Calculated properties

Q: What does PET-MAD-S 1.6 (machine-learned potential) give for monoclinic CaAuGa [C2/m]?
A: The shear modulus (VRH average) is 24.80 GPa, the Hill-averaged Young's modulus is 66.10 GPa, the Poisson's ratio (Hill) is 0.333, the polycrystalline longitudinal elastic wave velocity v_l is 3.534 km s⁻¹, the aggregate shear-wave velocity V_S is 1.770 km s⁻¹ and the Debye temperature Θ_D from the average sound velocity is 212.8 K.

Task: estimate the r2SCAN+SOC result for a neutral Ti-on-Pt antisite in Ti2PtNiAl2 [P-6m2] (36-atom cell).
Answer: mean density of states in a window of roughly ±0.4 eV centred on E_F 0.730 states/eV per atom

Task: estimate the HSE12 result for Vac_O (q = 0) in cubic YMn7O12 [Im-3] (40-atom cell) (remark: not the ground state).
Answer: net magnetic moment of the simulation cell (spin only) 56.01 μB and maximum atom-resolved spin moment 4.185 μB

Q: What does HISS give for Vac_Ti (q = 0) in cubic Ti6PtAu [Pm-3] (32-atom cell)?
A: The mean density of states in a window of roughly ±0.4 eV centred on E_F is 0.686 states/eV per atom.

Task: estimate the r2SCAN+D3(BJ) result for cubic K2LaO6I [Fm-3m] (remark: doubtful: it includes the strain energy of another functional's geometry).
Answer: formation energy -2.02 eV atom⁻¹

Task: estimate the HSE06 hybrid DFT result for the (010) surface of NbV2C [Cmcm] (8.8 Å film).
Answer: mean density of states in a window of roughly ±0.2 eV centred on E_F 0.631 states/eV per atom

Q: What does r2SCAN+SOC give for the (010) surface of Ta3W2Mo2 [P-1] (6.0 Å film) (remark: doubtful: a label or description may not fit the structure that was computed)?
A: The work function is 4.42 eV.

Q: What does HSEsol give for CdZn3Se2Te2 [Amm2]?
A: The calculated widest DOS gap near the Fermi level E_F is 1.508 eV and the calculated ε(lowest unoccupied) − ε(highest occupied) is 1.508 eV.

Q: What does HSE06 hybrid DFT give for Vac_C (q = 0) in orthorhombic Sc3PtC [Imma] (30-atom cell)?
A: The mean density of states in a window of roughly ±0.4 eV centred on E_F is 0.604 states/eV per atom.

Task: estimate the r2SCAN+D3(BJ) result for Zr substituting for Mg in AlB2-type MgB2 [P6/mmm] (12.5% Zr).
Answer: mean density of states in a window of roughly ±0.4 eV centred on E_F 0.190 states/eV per atom

Task: estimate the DFT-LDA result for Tl_In in cubic SrPt4In [F-43m] (1 in 4).
Answer: energy of substitution 0.35 eV

Q: What does DFT-LDA give for Al substituting for Ga in Ca3Ag3Ga [P-1] (1 in 4) (remark: doubtful: it includes the strain energy of another functional's geometry)?
A: The energy of substitution is 0.26 eV.

Task: estimate the HSE06 hybrid DFT result for a film, in (110) orientation, of Zr3Se (about 8 Å thick).
Answer: work function 3.19 eV

Q: What does r2SCAN+SOC give for H_i (q = 0) in orthorhombic WMo15 [Cmmm] (32-atom cell, W-rich) (remark: doubtful: it includes the strain energy of another functional's geometry)?
A: The E_form is 0.63 eV.

Task: estimate the r2SCAN+rVV10 result for trigonal PdTl2F6 [P-3m1].
Answer: calculated widest DOS gap near the Fermi level E_F 1.920 eV and calculated ε(lowest unoccupied) − ε(highest occupied) 1.920 eV

Task: estimate the r2SCAN-L result for Cu4ZnCdAl2Te8 [Amm2].
Answer: mean density of states in a window of roughly ±0.4 eV centred on E_F 0.493 states/eV per atom

Q: What does DFT (PBEsol) give for trigonal Hf3AuCu2Zn3 [P31m]?
A: The mean density of states in a window of roughly ±0.4 eV centred on E_F is 0.600 states/eV per atom.

Q: What does DFT (PBEsol) give for a vanadium-for-Mo substitution in monoclinic Rb2MoO2S2 [C2/c] (1 in 4)?
A: The net magnetic moment of the simulation cell (spin only) is 1 μB and the maximum atom-resolved spin moment is 0.287 μB.

Task: estimate the r2SCAN+SOC result for Pb_Si in C54 titanium disilicide [Fddd] (1 in 24) (remark: doubtful: it includes the strain energy of another functional's geometry).
Answer: energy of substitution 2.48 eV

Q: What does HSE06+D3(BJ) give for P_Se (next to 3 Ti) in trigonal TiSn2S2Se4 [P-3m1] (1 in 16)?
A: The calculated widest DOS gap near the Fermi level E_F is 0.438 eV and the calculated ε(lowest unoccupied) − ε(highest occupied) is 0.000 eV.

Q: What does OFR2 give for a 2D sheet of orthorhombic tin(II) sulfide [Cmc2_1] (2 layers)?
A: The electron affinity is 3.20 eV.
When SnS (Pnma) is measured, the electron affinity is 3.65 eV (single crystal, 300 K, XPS and IPES).

Task: estimate the optB86b-vdW result for tetragonal Hf3Ru2Ni(110) [P4/mmm] (11.3 Å film).
Answer: work function 4.44 eV

Task: estimate the TM result for monoclinic HgGa2Se2(010) [C2/m] (7.5 Å film).
Answer: calculated direct band gap 0.687 eV

Task: estimate the r2SCAN meta-GGA result for Vac_In (q = 0) (site 2 of 3) in monoclinic In6NPAs4 [C2] (36-atom cell).
Answer: average outward breathing displacement of the defect's nearest neighbours -0.266 Å and greatest distance moved by any host atom 0.403 Å

Task: estimate the HSE06 hybrid DFT result for a film, in (100) orientation, of BaIn3Bi (about 7 Å thick).
Answer: calculated band-gap energy 0.00 eV

Task: estimate the HSE06 hybrid DFT result for a neutral H vacancy in Cs3H2F [P-3m1] (24-atom cell).
Answer: calculated widest DOS gap near the Fermi level E_F 2.644 eV, calculated ε(lowest unoccupied) − ε(highest occupied) 0.965 eV, net magnetic moment of the simulation cell (spin only) 1 μB and maximum atom-resolved spin moment 0.018 μB

Task: estimate the r2SCAN meta-GGA result for Vac_Cl (q = 0) (1-fold site) in tetragonal Cs2TlCl5 [I4mm] (32-atom cell, from the pure elements).
Answer: E_form 1.78 eV

Q: What does DFT (PBEsol) give for the (11-20) surface of Ba2Ag2AsSb [P-6m2] (7.0 Å film)?
A: The work function is 3.67 eV.

Q: What does HSE06 hybrid DFT give for BaMg2MnSe4 [P21/m]?
A: The calculated widest DOS gap near the Fermi level E_F is 2.459 eV, the calculated ε(lowest unoccupied) − ε(highest occupied) is 2.459 eV and the maximum atom-resolved spin moment is 4.325 μB.

Task: estimate the OFR2 result for tetragonal BaZn2GaP [I4mm].
Answer: mean density of states in a window of roughly ±0.4 eV centred on E_F 0.188 states/eV per atom

Task: estimate the DD-r2SCANH result for Ni_V (q = 0) in triclinic NiV2F12 [P-1] (45-atom cell).
Answer: calculated ε(lowest unoccupied) − ε(highest occupied) 1.855 eV, net magnetic moment of the simulation cell (spin only) 7 μB and maximum atom-resolved spin moment 2.426 μB

Task: estimate the DFT (PBEsol) result for Pd_Rh in L12 NbRh3 (8.33% Pd).
Answer: mean density of states in a window of roughly ±0.4 eV centred on E_F 0.628 states/eV per atom